Computed values

DFT-r2SCAN gives HfCo₄Al₈ (I4/mmm) an optical reflectivity R at 450 nm of 43 %, an optical reflectivity R at 550 nm of 45 %, an optical reflectivity R at 633 nm of 48 % and an optical reflectivity R at 650 nm of 49 %.